First-principles data

CdZnCl4 (C2/m), sheet, 1 layer by PBE+D3(BJ) => cleavage energy 0.2 J/m²
In2Ga2AlAs5 (R3m) by PBE => volume 26 Å³ per atom
NiHfO3 (R-3) by PBEsol+U => net moment 0.4 μB per atom
GeSb2Te4 (R3m), S substituting for Te (next to 3 Sb), 1 in 16 by PBE => substitution energy 0.0 eV
Li4ZrTiSi2O10 (P4mm) by MACE-MPA-0 (machine-learned potential) => highest zone-centre vibration of the computed cell 931.6 cm⁻¹, energy of mixing from Li2TiSiO5 and Li2ZrSiO5 in the P4/nmm structure 7.023 meV/atom
TaVCN (Cm) by PBE => mean distance from N to its 6 nearest neighbours 2.182 Å, mean distance from C to its 6 nearest neighbours 2.180 Å
2H-GaAs(11-20), 8.0 Å film by PBEsol => mean distance to the nearest neighbour 2.437 Å, distance between the film's outermost nuclei 6.463 Å, shortest distance between two atoms 2.419 Å
GeSc2Te4 (I-4m2), (100) surface, 8.9 Å film by HSE03 => ionization potential 5.0 eV